Relaxed structures from a DFT study of these cases:
- W on Zn's site with added H near the interface of amorphous Al2O3 on amorphous InGaZn4O7
- W on Zn's site near the interface of amorphous Al2O3 on amorphous InGaZn4O7

They can include metastable forms and reference structures, such as a clean host or a free molecule. Learned potentials proposed many of the starting structures, and made any amorphous part.

A periodic cell (Al52Ga11HIn11O155WZn43, charge +4, net moment 1 μB), relaxed in HSE06:
274
Lattice="11 0 0 0 11 0 0 0 25.5228" pbc="T T T"
O 2.175 0.315 0.019
Al 3.609 1.347 0.048
Zn 3.568 4.401 0.022
Zn 0.552 1.341 0.148
O 5.521 3.913 0.163
O 8.543 7.756 0.194
Zn 2.262 6.952 0.345
Zn 10.508 7.905 0.337
Al 10.691 4.593 0.353
Zn 5.101 8.645 0.371
Ga 6.654 0.505 0.474
In 7.549 5.838 0.631
O 6.998 9.735 0.594
O 3.216 8.83 0.773
Zn 8.615 2.337 1.373
O 3.006 5.602 1.443
O 6.031 7.203 1.46
O 3.925 1.873 1.719
O 10.428 1.586 1.824
O 6.86 1.381 2.085
O 7.758 4.019 2.059
O 0.895 7.589 2.115
In 7.745 8.469 2.124
In 5.703 3.201 2.197
O 10.857 4.484 2.163
Zn 4.464 6.522 2.373
Zn 1.384 5.702 2.578
O 8.734 6.657 2.648
Zn 2.373 8.885 2.57
Zn 10.661 10.915 2.737
O 9.512 9.391 2.997
O 1.658 10.677 3.028
Ga 3.048 0.953 3.055
Zn 0.337 2.782 3.16
O 4.864 4.863 3.328
Zn 10.445 7.667 3.446
In 8.97 4.824 3.607
O 3.789 7.9 3.641
O 6.954 9.594 3.684
Zn 6.272 0.571 3.759
O 2.151 2.381 3.932
O 4.359 10.96 3.879
O 5.419 2.472 4.278
Zn 5.258 8.953 4.414
O 1.978 5.415 4.491
In 3.483 3.832 4.63
Ga 8.648 10.03 4.634
O 10.221 3.375 4.748
O 10.283 0.184 4.801
Zn 5.8 5.681 4.79
O 0.903 8.368 4.852
Zn 1.065 10.309 4.973
O 9.926 6.319 5.107
Zn 2.578 7.297 5.053
O 7.58 4.93 5.244
O 7.653 0.499 5.357
O 6.357 7.312 5.552
Zn 4.213 0.412 5.761
In 0.389 4.836 5.768
Zn 9.361 1.617 5.873
In 6.454 3.091 5.948
Ga 8.137 6.827 5.898
O 8.861 8.69 5.912
O 2.326 0.172 6.219
O 4.787 4.498 6.154
O 5.098 9.695 6.239
In 10.738 7.945 6.541
Zn 1.29 1.694 6.588
O 1.787 3.536 6.754
O 3.191 7.681 6.866
Zn 6.611 10.783 6.877
O 5.332 1.477 7.055
O 8.072 2.591 7.145
Zn 5.191 7.968 7.093
O 0.524 6.156 7.444
Zn 2.691 9.565 7.449
O 10.629 1.482 7.551
O 8.656 6.849 7.74
O 0.745 9.252 7.721
Zn 4.651 5.085 7.976
Zn 2.225 6.805 8.279
Zn 9.668 2.906 8.529
O 5.602 6.748 8.533
Zn 10.997 10.81 8.526
Zn 4.134 1.187 8.592
Zn 6.895 2.216 8.648
Ga 1.924 3.748 8.603
O 6.868 9.985 8.606
Zn 10.201 5.753 8.93
In 8.274 8.54 8.918
O 3.778 10.29 8.918
O 5.861 3.95 9.007
Zn 7.231 5.654 8.995
O 3.051 5.112 9.105
O 2.721 2.269 9.323
O 8.729 4.517 9.335
O 0.318 3.968 9.436
O 9.442 10.096 9.661
O 5.603 1.465 10.007
O 8.507 2.088 10.022
Zn 5.601 10.373 10.044
O 2.533 7.504 10.064
O 1.115 10.812 10.153
O 10.479 7.114 10.292
O 7.562 7.243 10.391
Zn 5.595 7.437 10.379
Ga 8.627 0.417 10.694
Ga 5.402 3.193 10.654
In 2.835 9.541 10.676
In 1.881 1.481 11.036
Zn 3.405 5.682 11.031
Ga 8.472 3.707 11.095
Ga 1.058 7.234 11.149
O 4.833 8.988 11.249
Zn 10.711 9.804 11.282
Zn 0.406 4.394 11.381
O 6.755 4.016 11.56
O 7.122 10.744 11.602
Zn 8.986 6.984 11.701
O 3.355 0.268 11.845
O 9.617 4.943 11.876
O 5.004 6.294 11.92
O 9.869 0.402 12.012
H 6.671 0.496 12.011
O 4.112 3.53 11.992
O 1.209 8.812 12.043
O 1.696 5.745 12.119
O 0.683 2.654 12.191
O 9.433 8.695 12.623
Zn 6.503 5.442 12.82
O 8.452 2.539 12.917
Zn 4.796 7.966 13.009
Ga 10.143 1.857 13.089
Zn 7.888 9.649 13.173
Al 4.038 0.452 13.415
O 5.506 1.616 13.535
O 8.023 6.298 13.655
Zn 0.05 8.635 13.718
W 4.296 3.194 13.834
Zn 9.7 5.332 13.822
O 3.064 7.536 13.887
O 3.035 1.769 14.011
Al 2.019 6.098 14.04
O 6.421 8.461 14.096
Ga 7.175 2.374 14.206
Zn 1.334 2.762 14.249
O 2.799 4.417 14.183
O 0.251 6.729 14.233
O 0.134 1.189 14.409
O 6.111 4.046 14.392
O 4.224 9.999 14.398
O 10.568 3.803 14.48
O 7.269 10.769 14.641
O 1.289 9.653 14.852
Al 7.622 7.425 14.997
Al 2.876 8.885 15.006
Al 5.84 9.864 15.305
Al 0.368 10.986 15.597
O 9.126 7.841 15.831
O 7.848 1.945 15.853
O 4.333 2.986 15.858
O 1.835 5.944 15.928
O 9.72 10.418 15.997
Al 8.167 0.231 16.078
Al 6.036 4.959 16.067
O 4.373 5.547 16.062
Al 0.227 6.756 16.064
Al 10.771 3.855 16.208
Al 2.946 4.397 16.2
O 6.732 6.555 16.184
O 1.491 3.248 16.271
O 5.338 0.189 16.573
O 3.211 8.339 16.624
O 10.175 5.49 16.677
O 6.491 8.999 16.716
O 7.478 4.286 16.936
Al 9.762 8.966 17.016
O 0.913 0.57 17.066
Al 4.803 1.785 17.112
O 0.384 8.222 17.074
O 9.846 2.952 17.314
Al 3.559 6.458 17.458
Al 1.607 2.01 17.593
Al 7.968 2.629 17.571
Al 8.663 5.4 17.651
O 7.741 0.092 17.791
Al 6.439 7.534 17.821
Al 1.959 8.634 17.9
O 3.28 1.558 17.966
O 3.087 4.683 17.954
Al 6.109 10.307 18.029
O 6.104 2.516 18.11
O 5.07 6.552 18.429
O 7.809 6.649 18.547
O 2.436 7.149 18.642
O 9.476 9.456 18.687
O 2.278 10.052 18.843
O 1.08 2.968 18.954
O 8.751 1.958 19.133
O 5.918 8.855 19.063
Al 10.193 3.096 19.179
O 9.171 4.607 19.18
O 5.139 0.231 19.331
Al 8.951 0.186 19.286
Al 3.365 0.371 19.288
Al 2.513 4.195 19.543
Al 5.726 3.132 19.723
O 3.941 3.111 20.125
O 6.458 4.723 20.06
O 1.131 5.303 20.089
Al 5.194 5.953 20.095
O 0.74 8.436 20.099
Al 10.005 8.534 20.085
Al 8.158 5.663 20.209
O 10.677 0.286 20.255
Al 2.025 6.958 20.354
Al 1.192 10.168 20.42
O 9.31 7.036 20.489
O 3.572 5.584 20.639
Al 5.025 8.663 20.587
O 7.764 10.805 20.578
O 2.445 0.45 20.794
Al 6.133 0.381 20.921
O 10.537 3.039 20.99
O 3.302 8.339 20.981
O 5.931 2.113 21.147
O 5.864 7.185 21.184
Al 0.567 4.384 21.453
Al 10.76 1.43 21.698
O 9.551 9.211 21.674
O 5.278 10.013 21.655
Al 4.279 2.643 21.861
O 2.183 3.783 22.055
O 8.373 5.577 22.058
O 1.829 6.65 22.149
Al 9.033 7.318 22.219
Al 8.412 10.49 22.248
O 0.952 10.097 22.347
O 9.244 1.127 22.535
Al 3.286 5.347 22.518
Al 2.357 0.334 22.584
O 3.973 1.157 22.77
O 4.714 4.098 22.825
Al 2.972 8.08 22.754
O 6.829 0.349 22.973
O 1.077 1.624 22.965
O 10.786 4.84 22.988
O 7.63 7.961 23.012
Al 5.974 7.24 23.083
O 4.214 6.844 23.155
O 10.434 7.513 23.313
O 7.564 3.402 23.408
Al 8.965 4.599 23.359
Al 10.619 9.337 23.365
Al 5.054 10.581 23.388
Al 7.902 1.681 23.532
O 3.251 9.861 23.492
Al 0.82 6.365 23.664
Al 1.653 3.277 23.781
O 8.958 9.958 23.916
Al 6.048 4.236 23.99
O 2.288 5.107 24.101
O 5.757 8.889 24.094
O 6.527 5.901 24.218
O 1.936 7.878 24.227
Al 7.694 8.899 24.561
O 3.019 2.737 24.77
Al 2.123 9.577 25.008
O 5.044 0.424 25.09
O 0.402 3.181 25.116
O 9.076 4.749 25.149
O 0.3 9.56 25.081
O 8.017 1.486 25.257
O 0.355 6.156 25.443

A periodic cell (Al52Ga11HIn11O155WZn43, charge +4, net moment 1 μB), relaxed in HSE06:
274
Lattice="11 0 0 0 11 0 0 0 25.5228" pbc="T T T"
O 2.162 0.317 0.017
Zn 3.557 4.403 0.022
Al 3.597 1.347 0.054
Zn 0.541 1.341 0.152
O 5.517 3.921 0.162
O 8.531 7.738 0.189
Zn 10.495 7.899 0.335
Al 10.684 4.587 0.36
Zn 2.233 6.972 0.385
Zn 5.096 8.643 0.379
Ga 6.647 0.504 0.476
In 7.53 5.82 0.619
O 6.994 9.733 0.589
O 3.215 8.842 0.781
Zn 8.604 2.344 1.377
O 3.001 5.598 1.442
O 6.029 7.191 1.456
O 3.907 1.883 1.722
O 10.419 1.596 1.821
O 6.845 1.393 2.081
O 7.749 4.032 2.062
O 0.91 7.585 2.094
In 7.743 8.458 2.114
In 5.687 3.209 2.2
O 10.853 4.486 2.169
Zn 4.458 6.517 2.373
Zn 1.384 5.695 2.591
Zn 2.374 8.893 2.584
O 8.755 6.675 2.672
Zn 10.678 10.918 2.72
O 9.514 9.405 2.942
O 1.658 10.681 3.035
Ga 3.04 0.959 3.067
Zn 0.334 2.78 3.161
O 4.856 4.867 3.34
Zn 10.447 7.684 3.422
In 8.97 4.831 3.613
O 3.79 7.897 3.636
Zn 6.257 0.573 3.747
O 6.946 9.599 3.653
O 2.141 2.384 3.948
O 4.354 10.967 3.879
O 5.396 2.478 4.282
Zn 5.259 8.952 4.398
O 1.982 5.414 4.495
In 3.481 3.832 4.649
Ga 8.649 10.042 4.58
O 10.216 3.369 4.745
O 10.281 0.181 4.77
Zn 5.784 5.691 4.805
O 0.9 8.352 4.81
Zn 1.048 10.294 4.999
O 9.935 6.287 5.123
Zn 2.581 7.301 5.056
O 7.572 4.945 5.24
O 7.655 0.512 5.312
O 6.346 7.321 5.556
Zn 4.214 0.407 5.774
Zn 9.366 1.632 5.818
In 0.398 4.827 5.774
O 8.87 8.677 5.811
In 6.448 3.102 5.936
Ga 8.132 6.855 5.874
O 2.332 0.172 6.217
O 4.785 4.502 6.176
O 5.114 9.705 6.207
In 10.724 7.915 6.502
Zn 1.316 1.708 6.566
O 1.806 3.548 6.76
Zn 6.629 10.785 6.826
O 3.193 7.701 6.862
O 5.333 1.484 7.08
O 8.064 2.58 7.111
Zn 5.191 7.997 7.096
O 0.561 6.163 7.444
O 10.631 1.512 7.492
Zn 2.656 9.569 7.478
O 0.694 9.301 7.597
O 8.699 6.932 7.72
Zn 4.655 5.04 8.021
Zn 2.282 6.779 8.282
Zn 9.649 2.932 8.434
O 5.591 6.744 8.523
O 6.866 9.925 8.519
Zn 10.968 10.832 8.45
Zn 4.095 1.198 8.624
Zn 6.852 2.178 8.6
Ga 1.915 3.723 8.621
Zn 7.24 5.739 8.924
Zn 10.248 5.796 8.913
In 8.322 8.587 8.95
O 3.836 10.276 8.887
O 5.875 3.919 9.042
O 3.047 5.082 9.149
O 8.73 4.596 9.206
O 2.62 2.201 9.328
O 0.293 3.966 9.429
O 9.451 10.175 9.663
O 8.496 2.149 9.945
O 5.617 1.414 10.017
O 2.566 7.584 10.008
Zn 5.654 10.359 9.956
O 1.186 10.716 9.994
O 10.515 7.093 10.344
O 7.573 7.279 10.397
Zn 5.562 7.459 10.352
Ga 5.458 3.135 10.696
In 2.896 9.583 10.671
Ga 8.786 0.563 10.761
Ga 8.473 3.792 10.903
In 1.642 1.414 11.023
Zn 3.467 5.414 11.139
Ga 1.148 7.259 11.118
Zn 10.768 9.835 11.205
O 4.902 9.061 11.27
Zn 0.44 4.424 11.358
O 6.826 3.983 11.58
O 7.284 10.787 11.577
O 10.322 0.734 11.719
Zn 9.019 7.057 11.707
H 6.694 0.508 11.844
O 3.176 0.294 11.931
O 4.128 3.576 11.923
O 9.619 4.854 11.851
O 5.015 6.334 11.882
O 1.231 8.836 12.027
O 1.732 5.765 12.109
O 0.861 2.797 12.301
O 9.451 8.853 12.557
Zn 6.55 5.498 12.729
O 8.418 2.181 12.915
Zn 4.755 7.96 12.991
Ga 10.22 2.027 13.138
Zn 7.78 9.556 13.096
Al 4.022 0.481 13.414
O 5.523 1.573 13.399
O 8.066 6.377 13.583
Zn 0.067 8.674 13.655
W 4.411 3.321 13.848
Zn 9.673 5.291 13.779
O 3.039 7.548 13.884
Al 1.978 6.114 13.996
O 0.173 6.744 14.13
O 6.418 8.47 14.106
Ga 7.231 1.685 14.156
O 3.231 1.847 14.182
O 2.886 4.462 14.21
O 0.207 1.123 14.341
Zn 1.461 2.66 14.265
O 5.893 4.344 14.282
O 10.469 3.687 14.41
O 4.21 10.007 14.4
O 7.269 10.78 14.639
O 1.261 9.619 14.884
Al 7.61 7.389 15.006
Al 2.858 8.881 15.017
Al 5.792 9.851 15.322
Al 0.352 10.975 15.594
O 1.684 5.919 15.829
O 9.131 7.822 15.831
O 7.819 1.855 15.901
O 4.572 3.202 15.988
Al 0.097 6.776 15.973
O 9.708 10.396 16.028
Al 10.745 3.836 16.134
Al 5.886 4.909 16.098
O 4.287 5.709 16.079
Al 8.148 0.155 16.191
O 1.494 3.266 16.214
Al 2.898 4.513 16.18
O 6.722 6.5 16.181
O 10.076 5.457 16.549
O 5.362 0.203 16.572
O 3.195 8.361 16.642
O 6.49 8.988 16.704
O 7.397 4.248 16.921
O 0.909 0.605 17.038
Al 9.763 8.938 17.045
Al 4.858 1.831 17.12
O 0.362 8.175 17.078
O 9.844 2.953 17.275
Al 3.587 6.504 17.529
Al 1.627 2.036 17.553
Al 7.965 2.632 17.566
Al 8.599 5.372 17.589
Al 6.443 7.508 17.817
O 7.718 0.003 17.87
O 3.301 1.568 17.921
O 3.032 4.739 17.941
Al 1.925 8.635 17.901
Al 6.072 10.288 18.056
O 6.152 2.455 18.187
O 5.103 6.508 18.459
O 7.826 6.646 18.529
O 2.453 7.187 18.677
O 9.494 9.44 18.707
O 2.233 10.072 18.828
O 1.092 2.977 18.92
O 8.786 1.927 19.095
Al 10.206 3.088 19.14
O 9.158 4.587 19.123
O 5.881 8.823 19.053
O 5.104 0.2 19.347
Al 8.95 0.165 19.318
Al 3.337 0.384 19.266
Al 2.511 4.209 19.532
Al 5.743 3.126 19.758
O 3.943 3.122 20.105
O 6.479 4.715 20.084
O 1.132 5.306 20.096
Al 5.211 5.939 20.134
O 0.742 8.432 20.113
Al 10.011 8.518 20.102
Al 8.184 5.644 20.19
O 10.667 0.275 20.271
Al 2.021 6.967 20.376
Al 1.184 10.17 20.426
O 9.318 7.019 20.489
O 3.575 5.587 20.645
Al 5.009 8.66 20.597
O 7.749 10.804 20.599
O 2.435 0.456 20.788
Al 6.112 0.375 20.935
O 10.543 3.034 20.959
O 3.29 8.345 21
O 5.903 2.102 21.173
O 5.859 7.192 21.2
Al 0.573 4.368 21.45
Al 10.746 1.433 21.696
O 9.542 9.202 21.679
O 5.273 10.003 21.67
Al 4.231 2.648 21.861
O 2.198 3.761 22.048
O 8.386 5.558 22.049
O 1.828 6.644 22.161
Al 9.028 7.301 22.222
Al 8.402 10.482 22.261
O 0.95 10.09 22.35
O 9.232 1.128 22.537
Al 3.284 5.346 22.525
Al 2.346 0.331 22.585
O 3.955 1.154 22.772
O 4.707 4.098 22.818
Al 2.969 8.078 22.773
O 6.82 0.34 22.991
O 1.063 1.624 22.961
O 10.792 4.812 22.987
O 7.629 7.952 23.016
Al 5.969 7.241 23.092
O 4.21 6.839 23.164
O 10.434 7.5 23.309
O 7.556 3.396 23.405
Al 8.965 4.584 23.36
Al 10.616 9.327 23.368
Al 5.044 10.577 23.4
Al 7.891 1.677 23.538
O 3.244 9.858 23.501
Al 0.821 6.354 23.673
Al 1.643 3.274 23.784
O 8.956 9.95 23.922
Al 6.04 4.229 23.983
O 2.277 5.095 24.095
O 5.751 8.88 24.099
O 6.526 5.891 24.206
O 1.934 7.87 24.242
Al 7.688 8.893 24.564
O 3.017 2.736 24.766
Al 2.117 9.576 25.016
O 5.033 0.422 25.098
O 0.399 3.179 25.122
O 9.07 4.737 25.149
O 0.293 9.552 25.082
O 8.012 1.485 25.262
O 0.342 6.147 25.443

A periodic cell (Al52Ga11HIn11O155WZn43, charge +3, net moment 2 μB), relaxed in HSE06:
274
Lattice="11 0 0 0 11 0 0 0 25.5228" pbc="T T T"
O 2.173 0.314 0.009
Al 3.61 1.344 0.042
Zn 3.566 4.393 0.029
Zn 0.555 1.347 0.15
O 5.514 3.902 0.163
O 8.552 7.761 0.19
Al 10.691 4.598 0.35
Zn 2.277 6.941 0.322
Zn 10.52 7.909 0.381
Zn 5.098 8.641 0.369
Ga 6.653 0.505 0.474
In 7.563 5.844 0.643
O 6.999 9.735 0.585
O 3.209 8.825 0.768
Zn 8.615 2.331 1.381
O 3.006 5.605 1.441
O 6.024 7.206 1.455
O 3.933 1.863 1.71
O 10.431 1.586 1.819
O 6.863 1.376 2.085
O 7.757 4.013 2.059
O 0.872 7.597 2.123
In 7.745 8.47 2.118
In 5.704 3.2 2.204
O 10.859 4.488 2.154
Zn 4.463 6.522 2.382
Zn 1.377 5.712 2.575
O 8.71 6.643 2.624
Zn 2.366 8.885 2.57
Zn 10.671 10.916 2.737
O 9.515 9.391 2.975
O 1.659 10.676 3.035
Ga 3.049 0.955 3.053
Zn 0.337 2.788 3.16
O 4.861 4.867 3.336
Zn 10.441 7.677 3.486
In 8.958 4.826 3.616
O 3.782 7.904 3.638
O 6.949 9.598 3.668
Zn 6.268 0.576 3.767
O 2.159 2.4 3.891
O 4.358 10.961 3.874
O 5.434 2.477 4.268
Zn 5.268 8.936 4.416
O 1.975 5.428 4.482
In 3.471 3.836 4.638
Ga 8.646 10.041 4.613
O 10.213 3.38 4.734
O 10.275 0.19 4.786
Zn 5.795 5.671 4.812
O 0.889 8.374 4.88
Zn 1.049 10.319 5.002
O 9.921 6.313 5.085
Zn 2.568 7.311 5.06
O 7.577 4.931 5.26
O 7.656 0.496 5.357
O 6.35 7.308 5.562
Zn 4.215 0.384 5.762
In 0.383 4.841 5.756
O 8.867 8.678 5.847
Zn 9.378 1.615 5.884
Ga 8.135 6.843 5.906
In 6.455 3.077 5.958
O 2.332 0.172 6.225
O 4.778 4.483 6.161
O 5.121 9.688 6.227
In 10.714 7.952 6.58
Zn 1.334 1.679 6.72
O 1.786 3.547 6.728
O 3.193 7.697 6.863
Zn 6.633 10.762 6.886
O 5.351 1.457 7.022
O 8.088 2.588 7.145
Zn 5.198 7.984 7.121
O 0.538 6.157 7.432
Zn 2.656 9.558 7.48
O 10.624 1.487 7.575
O 8.728 6.905 7.735
O 0.7 9.319 7.709
Zn 4.646 5.062 7.992
Zn 2.25 6.792 8.277
O 5.602 6.722 8.53
Zn 4.158 1.177 8.557
Zn 9.681 2.916 8.554
Ga 1.92 3.779 8.579
O 6.856 9.9 8.592
Zn 10.986 10.84 8.613
Zn 6.933 2.212 8.657
Zn 10.194 5.761 8.924
O 3.777 10.293 8.907
O 5.867 3.921 8.998
In 8.305 8.524 9.013
O 3.05 5.114 9.13
Zn 7.199 5.619 9.055
O 2.66 2.217 9.176
O 8.725 4.519 9.345
O 0.319 3.99 9.425
O 9.43 10.126 9.739
O 5.628 1.429 9.954
O 8.525 2.09 10.049
O 2.485 7.612 9.982
Zn 5.613 10.349 10.045
O 1.119 10.901 10.224
O 10.465 7.127 10.281
O 7.527 7.205 10.424
Zn 5.519 7.384 10.379
Ga 5.383 3.14 10.649
In 2.829 9.581 10.683
Ga 8.618 0.443 10.786
In 2.011 1.579 11.043
Ga 8.46 3.701 11.127
Ga 1.079 7.259 11.099
Zn 3.414 5.381 11.175
O 4.824 8.965 11.24
Zn 0.399 4.414 11.378
Zn 10.745 9.89 11.361
O 6.725 4.012 11.544
O 7.095 10.744 11.632
Zn 8.994 6.979 11.711
O 3.417 0.288 11.828
O 3.947 3.479 11.774
O 9.611 4.956 11.877
O 4.977 6.258 11.951
O 1.207 8.815 12.05
O 9.824 0.414 12.134
H 6.624 0.472 12.076
O 1.679 5.777 12.1
O 0.712 2.677 12.18
O 9.434 8.685 12.632
Zn 6.515 5.445 12.817
O 8.474 2.588 12.913
Zn 4.777 7.954 13.001
Ga 10.179 1.929 13.133
Zn 7.886 9.627 13.182
Al 4.12 0.494 13.394
O 5.598 1.585 13.411
O 8.031 6.297 13.661
Zn 0.054 8.612 13.72
W 4.33 3.258 13.803
Zn 9.7 5.327 13.831
O 3.051 7.556 13.891
O 3.12 1.78 14.033
Al 2.018 6.116 14.055
O 6.4 8.432 14.101
Ga 7.16 2.365 14.169
Zn 1.418 2.771 14.235
O 2.754 4.451 14.204
O 0.247 6.712 14.259
O 0.2 1.217 14.414
O 6.145 4.057 14.377
O 4.232 10.017 14.377
O 10.556 3.77 14.454
O 7.271 10.722 14.657
O 1.276 9.651 14.856
Al 7.605 7.409 15.006
Al 2.878 8.918 14.992
Al 5.825 9.847 15.301
Al 0.382 0.002 15.593
O 7.843 1.935 15.827
O 9.095 7.864 15.844
O 4.386 3.063 15.912
O 4.373 5.599 16.041
O 1.857 5.989 15.971
O 9.733 10.44 15.998
Al 8.166 0.227 16.066
Al 6.004 4.917 16.063
Al 0.238 6.746 16.089
Al 10.766 3.831 16.182
Al 2.979 4.395 16.174
O 6.76 6.505 16.203
O 1.492 3.261 16.269
O 5.334 0.186 16.571
O 10.157 5.474 16.648
O 3.21 8.384 16.617
O 6.441 8.97 16.717
O 7.456 4.255 16.948
Al 9.761 8.981 17.009
O 0.928 0.57 17.071
Al 4.808 1.796 17.091
O 0.373 8.222 17.084
O 9.845 2.934 17.299
Al 3.533 6.466 17.432
Al 1.618 2.02 17.58
Al 7.963 2.609 17.558
Al 8.634 5.394 17.625
O 7.737 0.07 17.78
Al 6.427 7.515 17.818
O 3.095 4.689 17.944
Al 1.959 8.65 17.882
O 3.288 1.56 17.962
Al 6.096 10.293 18.018
O 6.115 2.475 18.128
O 5.046 6.56 18.428
O 7.796 6.634 18.557
O 2.428 7.166 18.634
O 9.481 9.458 18.688
O 2.264 10.055 18.85
O 1.083 2.968 18.948
O 8.757 1.947 19.121
O 5.94 8.848 19.075
Al 10.193 3.093 19.16
O 9.172 4.604 19.158
O 5.126 0.205 19.336
Al 8.946 0.178 19.278
Al 3.357 0.373 19.281
Al 2.515 4.198 19.523
Al 5.725 3.124 19.719
O 3.939 3.111 20.124
O 6.452 4.716 20.055
O 1.133 5.305 20.081
Al 5.189 5.951 20.085
O 0.738 8.434 20.12
Al 10.006 8.531 20.083
Al 8.16 5.658 20.192
O 10.676 0.283 20.261
Al 2.025 6.963 20.346
Al 1.189 10.168 20.423
O 9.313 7.031 20.482
O 3.57 5.584 20.637
Al 5.032 8.659 20.584
O 7.763 10.811 20.577
O 2.445 0.449 20.796
Al 6.125 0.372 20.907
O 10.536 3.041 20.978
O 3.306 8.339 20.979
O 5.924 2.104 21.145
O 5.86 7.176 21.187
Al 0.569 4.383 21.443
Al 10.756 1.434 21.692
O 9.542 9.209 21.669
O 5.285 10.006 21.66
Al 4.277 2.642 21.859
O 8.371 5.573 22.047
O 2.181 3.784 22.057
O 1.83 6.647 22.145
Al 9.03 7.316 22.209
Al 8.412 10.495 22.244
O 0.949 10.097 22.355
O 9.242 1.133 22.535
Al 3.284 5.346 22.514
Al 2.355 0.335 22.585
Al 2.974 8.079 22.748
O 3.97 1.158 22.773
O 4.713 4.095 22.826
O 6.831 0.347 22.979
O 1.074 1.627 22.96
O 10.785 4.839 22.98
O 7.63 7.954 23.014
Al 5.974 7.235 23.084
O 4.212 6.841 23.159
O 10.432 7.51 23.299
O 7.561 3.403 23.408
Al 8.962 4.602 23.355
Al 10.617 9.33 23.369
Al 5.058 10.577 23.387
Al 7.9 1.682 23.534
O 3.252 9.859 23.489
Al 0.814 6.367 23.657
Al 1.649 3.279 23.778
O 8.959 9.958 23.911
Al 6.046 4.235 23.995
O 2.288 5.109 24.102
O 5.756 8.883 24.093
O 6.528 5.898 24.224
O 1.933 7.88 24.217
Al 7.697 8.897 24.558
O 3.011 2.735 24.77
Al 2.119 9.575 25.003
O 5.044 0.419 25.087
O 0.398 3.184 25.11
O 9.078 4.755 25.143
O 0.297 9.553 25.084
O 8.017 1.487 25.258
O 0.357 6.16 25.439
